Simulation summary

With DFT (r2SCAN), we obtain for a Zn atom (bonded to 4 O; 2.62 Å from the defect) at an O vacancy with one H 3.3 Å away (charge -1; as H on metal; the missing O was bonded to 2 In and 2 Zn; the metals nearest to the vacant site are In at 1.6 Å, Zn at 1.8 Å, Zn at 2.0 Å, Zn at 2.3 Å and Zn at 3.6 Å) in amorphous phase of In-Ga-Zn-O with 5:1:6 cation stoichiometry (remark: such values missed their lab check; a learned potential made the glass; it may ionize in a larger cell; metals trap two of the electrons, and in HSE06 such forms are almost never as stable as charge +1) a quadrupole coupling C_Q of ⁶⁷Zn of 23.0 MHz and a field-gradient asymmetry η of 0.84.
With HISS + transition-state theory with r2SCAN prefactors, we obtain for H_i defect in amorphous In-Ge oxide, cation ratio In:Ge = 5:1 (structure 1, 155 atoms per cell) (remark: a learned potential made the glass; the activation energy is too high, to judge by measurements on In-Ga-Zn oxides) an activation energy of the defect's diffusivity (charge +1, 100 to 400 °C) of 0.83 eV and a log10 of the diffusivity's Arrhenius prefactor in cm²/s (charge +1, 100 to 400 °C) of -2.1.
With DFT (PBEsol), we obtain for the band of the bend of OH bonded to Ga and In (the higher in wavenumber of 2 such; one mode per cell) at the reacting site after the step O-H* + TiCl4 → O-TiCl3* + HCl on amorphous InGaZnO4 with 6.9 OH/nm² (1.2 nm² per periodic cell) (remark: not checked against measurements; one small patch, and a learned potential made the glass; the product may have lower forms) an infrared intensity (per cell, field normal to the surface) of 0.1 km/mol.
With r2SCAN on r2SCAN+rVV10 geometries, we obtain for 2H-MoSe2 (P63/mmc) with O on 2.08% of the Se sites (6.7×10²⁰ cm⁻³) (bulk layered crystal, periodic array of neutral dopants, at the undoped r2SCAN+rVV10 lattice, no spin-orbit coupling) (remark: not checked against measurements) a number of free carriers per dopant in the host's bands of 0.00.